Computed values

Within Stillinger-Weber (force field), tetragonal Zn4S2SeTe (I-42m, #121) is found to have an elastic stiffness coefficient c44 of 41.64 GPa, a polycrystalline Poisson's ratio ν (Hill average) of 0.313, a polycrystalline longitudinal elastic wave velocity v_l of 5.140 km s⁻¹, a transverse sound velocity v_t of the polycrystalline aggregate of 2.681 km s⁻¹ and a θ_D from elastic constants of 314.8 K.
Hg3S2Te (P63mc) was studied in Stillinger-Weber (force field), where its elastic stiffness coefficient c44 equals 17.67 GPa, its polycrystalline Poisson's ratio ν (Hill average) equals 0.357, its polycrystalline longitudinal elastic wave velocity v_l equals 3.154 km s⁻¹, its transverse sound velocity v_t of the polycrystalline aggregate equals 1.485 km s⁻¹ and its θ_D from elastic constants equals 164.7 K.
tetragonal YMn2Co2 (I4/mmm, #139) was studied in MACE-MPA-0 (machine-learned potential) (remark: not the ground state), where its elastic stiffness coefficient c44 equals 53.73 GPa, its polycrystalline Poisson's ratio ν (Hill average) equals 0.274, its polycrystalline longitudinal elastic wave velocity v_l equals 4.481 km s⁻¹, its transverse sound velocity v_t of the polycrystalline aggregate equals 2.498 km s⁻¹ and its θ_D from elastic constants equals 331.8 K.
hexagonal La3Ag2NiSn3 (P-62m, #189) was studied in MACE-MPA-0 (machine-learned potential), where its elastic stiffness coefficient c44 equals 37.41 GPa, its polycrystalline Poisson's ratio ν (Hill average) equals 0.310, its polycrystalline longitudinal elastic wave velocity v_l equals 3.549 km s⁻¹, its transverse sound velocity v_t of the polycrystalline aggregate equals 1.863 km s⁻¹ and its θ_D from elastic constants equals 212.1 K.
Within PET-OMat-S (machine-learned potential), rhombohedral Nb2IrGa3 (R-3m, #166) is found to have an elastic stiffness coefficient c44 of 88.35 GPa, a polycrystalline Poisson's ratio ν (Hill average) of 0.293, a polycrystalline longitudinal elastic wave velocity v_l of 5.098 km s⁻¹, a transverse sound velocity v_t of the polycrystalline aggregate of 2.757 km s⁻¹ and a θ_D from elastic constants of 364.6 K.
Within SevenNet-0 (machine-learned potential), rhombohedral ScCuOS (R-3m, #166) is found to have an elastic stiffness coefficient c44 of 52.04 GPa, a polycrystalline Poisson's ratio ν (Hill average) of 0.322, a polycrystalline longitudinal elastic wave velocity v_l of 5.953 km s⁻¹, a transverse sound velocity v_t of the polycrystalline aggregate of 3.051 km s⁻¹ and a θ_D from elastic constants of 423.6 K.
hexagonal-diamond germanium was studied in CHGNet 0.3.0 (machine-learned potential), where its elastic stiffness coefficient c44 equals 4.29 GPa, its polycrystalline Poisson's ratio ν (Hill average) equals 0.466, its empirically predicted hardness H_V equals 0.555 GPa, its polycrystalline longitudinal elastic wave velocity v_l equals 3.359 km s⁻¹, its transverse sound velocity v_t of the polycrystalline aggregate equals 0.853 km s⁻¹ and its θ_D from elastic constants equals 100.7 K. In the lab, Ge (Fd-3m) shows a microindentation hardness of 800 kgf/mm² (single crystal), a longitudinal speed of sound of 5.41 km/s, a transverse speed of sound of 3.1 km/s (293 K) and a Debye temperature of 374 K (pure). In the lab, Ge (cubic, Fd-3m) shows a Poisson's ratio of 0.278.
Within SevenNet-l3i5 (machine-learned potential), hexagonal neptunium trichloride (P6_3/m, #176) is found to have an elastic stiffness coefficient c44 of 18.60 GPa, a polycrystalline Poisson's ratio ν (Hill average) of 0.291, a polycrystalline longitudinal elastic wave velocity v_l of 2.851 km s⁻¹, a transverse sound velocity v_t of the polycrystalline aggregate of 1.547 km s⁻¹ and a θ_D from elastic constants of 174.1 K.
Within MACE-MPA-0 (machine-learned potential), orthorhombic niobium monoselenide (Cmcm, #63) is found to have an elastic stiffness coefficient c44 of 128.0 GPa, a polycrystalline Poisson's ratio ν (Hill average) of 0.280, a polycrystalline longitudinal elastic wave velocity v_l of 5.852 km s⁻¹, a transverse sound velocity v_t of the polycrystalline aggregate of 3.234 km s⁻¹ and a θ_D from elastic constants of 412.7 K.
rhombohedral AgF2H (R-3m, #166) was studied in SevenNet-0 (machine-learned potential), where its elastic stiffness coefficient c44 equals 3.51 GPa, its polycrystalline Poisson's ratio ν (Hill average) equals 0.453, its polycrystalline longitudinal elastic wave velocity v_l equals 3.110 km s⁻¹, its transverse sound velocity v_t of the polycrystalline aggregate equals 0.912 km s⁻¹ and its θ_D from elastic constants equals 127.0 K.
cubic TiRhCoZn (F-43m, #216) was studied in r2SCAN, where its elastic stiffness coefficient c44 equals 110.4 GPa, its polycrystalline Poisson's ratio ν (Hill average) equals 0.298, its polycrystalline longitudinal elastic wave velocity v_l equals 6.135 km s⁻¹, its transverse sound velocity v_t of the polycrystalline aggregate equals 3.292 km s⁻¹ and its θ_D from elastic constants equals 466.6 K.
Li2PdAl (F-43m) was studied in LDA, where its elastic stiffness coefficient c44 equals 57.95 GPa, its polycrystalline Poisson's ratio ν (Hill average) equals 0.308, its polycrystalline longitudinal elastic wave velocity v_l equals 5.215 km s⁻¹, its transverse sound velocity v_t of the polycrystalline aggregate equals 2.746 km s⁻¹ and its θ_D from elastic constants equals 385.2 K.
Mo2TiN (P63/mmc) was studied in SevenNet-0 (machine-learned potential), where its elastic stiffness coefficient c44 equals 27.72 GPa, its polycrystalline Poisson's ratio ν (Hill average) equals 0.419, its polycrystalline longitudinal elastic wave velocity v_l equals 6.056 km s⁻¹, its transverse sound velocity v_t of the polycrystalline aggregate equals 2.259 km s⁻¹ and its θ_D from elastic constants equals 323.5 K.
Within MEAM (force field), rhombohedral Co3Ni (R-3m, #166) is found to have an elastic stiffness coefficient c44 of 79.32 GPa, a polycrystalline Poisson's ratio ν (Hill average) of 0.310, a polycrystalline longitudinal elastic wave velocity v_l of 6.029 km s⁻¹, a transverse sound velocity v_t of the polycrystalline aggregate of 3.160 km s⁻¹ and a θ_D from elastic constants of 473.0 K.
Within EAM (force field), tetragonal FePt6Cu (P4/mmm, #123) is found to have an elastic stiffness coefficient c44 of 99.75 GPa, a polycrystalline Poisson's ratio ν (Hill average) of 0.370, a polycrystalline longitudinal elastic wave velocity v_l of 4.391 km s⁻¹, a transverse sound velocity v_t of the polycrystalline aggregate of 1.997 km s⁻¹ and a θ_D from elastic constants of 278.6 K.
tetragonal MnFe8Pt3Pd4 (P4mm, #99) (cell parameters taken from MnFe8Co3Pd4) was studied in r2SCAN (remark: doubtful), where its elastic stiffness coefficient c44 equals 142.2 GPa, its polycrystalline Poisson's ratio ν (Hill average) equals 0.349, its polycrystalline longitudinal elastic wave velocity v_l equals 5.449 km s⁻¹, its transverse sound velocity v_t of the polycrystalline aggregate equals 2.621 km s⁻¹ and its θ_D from elastic constants equals 375.0 K.